Calculated properties

monoclinic HfO2 (P2_1/c), H in an interstitial position next to W substituting for Hf (H(i)–W(Hf)); r2SCAN; triple donor level (3+/2+) above Ev 2.04 eV; double donor level (2+/1+) above Ev 2.48 eV; donor level (1+/0) above Ev 2.65 eV; acceptor level (0/1-) above Ev 3.97 eV
LaGaTe2 (P2_1/m), F substituting for Te (F(Te)), 2e (0.7, 0.25, 0.42); r²SCAN+rVV10 with HSE06 band edges (remark: further charges may be stable); transition level (1+/1-) above Ev 1.12 eV; transition level (1+/1-) below Ec 0.40 eV